First-principles data

SrRu4Sb12 in Im-3 by G0W0@r2SCAN => G0W0 electron lifetime at 2 eV 13.9 fs, G0W0 electron inelastic scattering length at 2 eV 3.3 nm, G0W0 electron inelastic scattering length at 5 eV 1.8 nm, G0W0 hole lifetime at 2 eV 4.0 fs, hole λ_inel (2 eV, G₀W₀) 1.2 nm
orthorhombic potassium manganate (K2MnO4) in Pnma by r2SCAN+U (remark: the magnetic order is undecided) => largest site-resolved magnetic moment 0.81 Bohr magnetons, magnetic polarization J 0.10 T, energy change from FM to the most stable non-FM ordering 0.0 meV per magnetic atom
TiSn2 in Fddd by anisotropic Eliashberg theory in PBEsol => anisotropic Eliashberg Tc 1.8 K
monoclinic intermetallic Ag5Ga in C2/m by phonons alone in r2SCAN, at 300 K => electronic mean free path ℓ at T = 300 K from r²SCAN, with any spin–orbit coupling correction included 14.8 nm, ρph(300 K) from r2SCAN with any SOC correction 7.19 μΩ cm
cubic intermetallic WMo in Fd-3m by the Boltzmann equation for a metal (on r2SCAN's electron-phonon coupling, with PBEsol's spin-orbit correction) => electronic mean free path ℓ at T = 300 K from r²SCAN, with any spin–orbit coupling correction included 15.3 nm, ρph(300 K) from r2SCAN with any SOC correction 6.99 μΩ cm, electrical resistivity of a square nanowire 8 nm wide at 300 K (r2SCAN, with any SOC correction) 20.4 μΩ cm, τ_Drude (300 K, r2SCAN, SOC-corrected where applicable) 14.8 fs, ratio of worst-direction to best-direction resistivity in r2SCAN, after any SOC correction 1.00, phonon-limited resistivity at 300 K along the most conductive direction (r2SCAN, with any spin-orbit correction) 6.99 μΩ cm
rhombohedral CaHf(BO3)2 in R-3 by r2SCAN with independent particles and HSE06's gap, at long wavelengths => long-wavelength birefringence in the independent-particle approximation 0.065, static refractive index in the independent-particle approximation 1.75
tetragonal yttrium bismuth telluride (Y4Bi3Te) in I4/mmm by r2SCAN, from the Fermi surface => direction-averaged plasma frequency 3.36 eV
Sc2TaOs3 in Cmmm, (010) surface by r2SCAN meta-GGA => electron work function 4.15 eV
rhombohedral praseodymium neodymium antimonide (PrNdSb2) in R-3m by rev-vdW-DF2 => density ρ 6.77 g cm⁻³, energy above the convex hull of competing phases 0 meV atom⁻¹, D(EF) 0.15 per eV per atom
tetragonal barium silver fluoride (BaAg2F4) in I41/a by r2SCAN meta-GGA => bulk modulus 41 GPa
perovskite YGaO3 in Pnma by Boltzmann equation in r2SCAN => ratio of coherence conductivity κc to total lattice thermal conductivity κL at 300 K (BTE with the r2SCAN functional) 8.62 %, κph anisotropy ratio (max/min, 300 K, r2SCAN-BTE) 1.12, minimum over directions of the lattice thermal conductivity κl at 300 K from r2SCAN Boltzmann transport 6.65 W/m·K, mean phonon Γ/ω at 300 K (r2SCAN BTE) 2.28 %, average κL at 300 K (BTE, r2SCAN) 7.12 W/m·K, mean phonon thermal conductivity κph at 300 K and 20 nm grain size calculated with the r2SCAN functional 3.32 W/m·K
Hf4MoIr3 in Im-3m, (110) surface by r2SCAN meta-GGA => surface energy γ 2.16 J m⁻²